Calculated properties

r²SCAN predicts that WPd2Cu (R3m) has a mean Bader effective charge Q_B of W of 0.57 e, a mean Bader effective charge Q_B of Pd of -0.35 e and a mean Bader effective charge Q_B of Cu of 0.14 e.